DFT results

| Formula | Symmetry | System | Functional | Remark | Workfunction [eV] |
|---|---|---|---|---|---|
| IrAu2Zn5 | I4/mmm | (100) surface, 6.0 Å film | GGA-PBEsol | doubtful: the cells may differ in a second way, such as a distortion that only some of them made, so their differences needn't come from the stated change | 4.66 |
| AuAl8 (1 0 0) surface | I4/mmm, No. 139 | 8.5 Å film | GGA-PBEsol | - | 3.96 |
| PtPdAgB (11-20) surface | R3m, No. 160 | 9.2 Å film | GGA-PBEsol | - | 4.78 |
| VNi (1 0 0) surface | P4/nmm, No. 129 | 8.8 Å film | GGA-PBEsol | - | 4.20 |
| LaPdGeP (1 0 0) surface | P4/nmm, No. 129 | 12.5 Å film | v2-sregTM | - | 3.82 |
| SrCd2Ge2 (1 0 0) surface | I4/mmm, No. 139 | 8.9 Å film | r²SCAN | - | 3.38 |
| Cs2WBr6 (1 1 1) surface | Fm-3m, No. 225 | 6.1 Å film | r²SCAN | - | 4.08 |
| NiAlNO | P4/nmm | (101) surface, 9.4 Å film | r²SCAN | - | 4.10 |
| CoPdNi2 (11-20) surface | P-6m2, No. 187 | 3.8 Å film | vdW-DF-C09 | - | 4.38 |
| YScPd2 | - | (110)-oriented film, about 7 Å thick | r²SCAN | - | 3.45 |
| Ba2AuCu | R3m | (11-20) surface, 9.1 Å film | LDA | - | 1.96 |
| HfPt2Au (1 1 0) surface | P4/mmm, No. 123 | 4.9 Å film | r²SCAN+SOC | doubtful | 4.67 |
| MoAl2 (0 0 1) surface | Cmcm, No. 63 | 5.5 Å film | GGA-PBEsol | - | 4.41 |
| MgHfBi (1 0 0) surface | P4/nmm, No. 129 | 8.7 Å film | GGA-PBEsol | - | 4.00 |
| VP (1 0 0) surface | I41md, No. 109 | 14.1 Å film | GGA-PBEsol | - | 4.74 |
| Au2Sn3 (10-10) surface | R-3c, No. 167 | 8.4 Å film | HISS | - | 4.31 |
| V5Cr3 | - | (110) film, about 8 Å thick, with Fe for the outermost Cr | MS1 | - | 4.50 |
| CoWP2 | P63/mmc | (11-20) surface, 4.9 Å film | LDA | - | 4.93 |
| CaMg2Cu2 (1 1 0) surface | Cmc21, No. 36 | 8.1 Å film | r²SCAN | - | 3.49 |
| Y4AgAl3 (1 1 0) surface | P4/mmm, No. 123 | 7.5 Å film | EV93 | - | 3.19 |
| LaZnSi (11-20) surface | P63/mmc, No. 194 | 8.3 Å film | r²SCAN+rVV10 | - | 3.54 |
| Zr4NbZn5 (1 1 0) surface | P4/mmm, No. 123 | 4.8 Å film | r²SCAN+SOC | - | 4.37 |
| Sc3Sb2Te | C2/m | (100) surface, 14.5 Å film | HSE | - | 3.43 |
| NbTi2C3 (10-10) surface | P-3m1, No. 164 | 13.3 Å film | GGA-PBEsol | - | 4.00 |